Calculated properties

## AuCuSb2(10-10) surface [P-3m1, No. 164], 11.1 Å thick film
PBEsol results
work function: 4.4 eV

## TaP(11-20) surface [P-6m2, No. 187], 9.9 Å thick film
LDA results
work function: 4.4 eV

## tetragonal SnP(100) surface, 9.7 Å thick film
PW91 results
work function: 4.8 eV

## PtGe2 [Pnnm], (001) surface, 5.8 Å film
r2SCAN results
work function: 4.7 eV